Simulation summary

rVV10 predicts that ZrSe2 (zirconium selenide) (#194) has a density of states within about 0.4 eV of the Fermi energy of 0.375 states/eV per atom.
DFT-PBEsol predicts that an Ag_As^{×} center in ZnAg2AsS4 (#82) (periodic cell with 32 atoms) has a density of states within about 0.4 eV of the Fermi energy of 0.304 states/eV per atom.
optPBE-vdW gives BaLaAu2Zn2 intermetallic (#164) a density of states within about 0.4 eV of the Fermi energy of 0.729 states/eV per atom.
r2SCAN+D3(BJ) predicts that Nb2MoVS8 (niobium molybdenum vanadium sulfide) (#187) has a density of states within about 0.4 eV of the Fermi energy of 0.275 states/eV per atom, a degree of spin polarisation around E_F of -38.27 % and a maximum local spin moment of 1.005 μB.
DFT (LDA) predicts that a Cu_Al center in L21 AlRu2Nb (1/8 substitution) has a density of states within about 0.4 eV of the Fermi energy of 0.414 states/eV per atom.
DFT-r2SCAN predicts that In5Bi2Te (indium bismuth telluride) (#42) has a density of states within about 0.4 eV of the Fermi energy of 0.420 states/eV per atom.
DFT (LDA) predicts that a neutral Ta vacancy in TaPd6Al (P4/mmm) (32-atom cell) has a density of states within about 0.4 eV of the Fermi energy of 0.600 states/eV per atom.
DFT-PBEsol gives a Zr_Ti^{×} center (site 2 of 2) in ordered Zr0.5Ti0.5N (#164) (periodic cell with 48 atoms) a density of states within about 0.4 eV of the Fermi energy of 0.357 states/eV per atom.
DFT-PBEsol predicts that a Zn_Mn center (site 1 of 2) in Mn3Co4Si (manganese cobalt silicide) (#139) (1/12 substitution) has a density of states within about 0.4 eV of the Fermi energy of 0.636 states/eV per atom, a degree of spin polarisation around E_F of 72.04 %, a net spin magnetic moment per cell of 47.13 μB and a maximum local spin moment of 2.817 μB.
optB88-vdW predicts that a Hf_Zr center in CrB-type AlZr (#63) (1/12 substitution) has a density of states within about 0.4 eV of the Fermi energy of 0.847 states/eV per atom.
DFT-HSE06 predicts that a Bi_Si center (next to 3 Co, 5 Hf and 1 Si) in Hf2CoSi2 (hafnium cobalt silicide) (#12) (1/12 substitution) has a density of states within about 0.4 eV of the Fermi energy of 0.386 states/eV per atom.
DFT-PBEsol gives a v_Ge^{×} center in Ca3RhGa3Ge2 (calcium rhodium gallium germanide) (#189) (periodic cell with 27 atoms) a density of states within about 0.4 eV of the Fermi energy of 0.471 states/eV per atom.
DFT-HSE06 gives Au substituting for Cu in MgCu2SbS4 (I-42m) (1 in 8) (remark: doubtful: the average over energy may be far from the value at the Fermi level itself, and can even change the other way) a density of states within about 0.4 eV of the Fermi energy of 0.242 states/eV per atom.
DFT-PBEsol gives a neutral Al-on-Y antisite in YScPt4Al2 (P-6m2) (32-atom cell) a density of states within about 0.4 eV of the Fermi energy of 0.462 states/eV per atom.
DFT-PBEsol gives a N_C center (next to 2 Ta and 4 Ti) in ordered TiTa0.5Nb0.5C2 (#47) (1/16 substitution) a density of states within about 0.4 eV of the Fermi energy of 0.283 states/eV per atom.
DFT-PBEsol gives a Va_V^{×} center in Ti2VC2 (titanium vanadium carbide) (#12) (periodic cell with 30 atoms) (remark: doubtful: the average over energy may be far from the value at the Fermi level itself, and can even change the other way) a density of states within about 0.4 eV of the Fermi energy of 0.559 states/eV per atom.
DFT-PBEsol predicts that a v_O^{×} center (next to 3 Cd and 1 In) in CuCd6InO8 (copper cadmium indium oxide) (#111) (periodic cell with 32 atoms) (remark: doubtful: it relaxed to a cell whose proportions differ from the given one's by over 8%) has a density of states within about 0.4 eV of the Fermi energy of 0.371 states/eV per atom, a net spin magnetic moment per cell of 0.097 μB and a maximum local spin moment of 0.231 μB.
HSE12s predicts that TiNiSi (titanium nickel silicide) (#189) has a density of states within about 0.4 eV of the Fermi energy of 0.377 states/eV per atom.
DFT-HSE06 predicts that a Va_V^{×} center (site 2 of 2) in ScV2AlO6 (scandium vanadium aluminum oxide) (#146) (periodic cell with 40 atoms) has a density of states within about 0.4 eV of the Fermi energy of 0.000 states/eV per atom, a net spin magnetic moment per cell of 11 μB and a maximum local spin moment of 1.663 μB.
DFT-r2SCAN gives a Sn_Te^{×} center (next to 1 Sn and 2 Zr) in ZrSnTe4 (zirconium tin telluride) (#74) (periodic cell with 24 atoms) a density of states within about 0.4 eV of the Fermi energy of 0.363 states/eV per atom.
DFT-HSE06 predicts that Ag8Ga2Sb (silver gallium antimonide) (#12) (remark: doubtful: the k-mesh, or the interpolation on it, may be too coarse) has a density of states within about 0.4 eV of the Fermi energy of 0.264 states/eV per atom.
DFT-HSE06 predicts that ScFe4Ga4Al4 (I4/mmm) has a density of states within about 0.4 eV of the Fermi energy of 0.307 states/eV per atom, a degree of spin polarisation around E_F of -28.28 % and a maximum local spin moment of 2.557 μB.
r2SCAN+rVV10 gives a Pt_Rh center in NbRhNi8Al2 intermetallic (#123) (1/4 substitution) a density of states within about 0.4 eV of the Fermi energy of 0.795 states/eV per atom.
GFN1-xTB (tight binding) gives WNb2Se2S4 (#8) a density of states within about 0.4 eV of the Fermi energy of 0.670 states/eV per atom.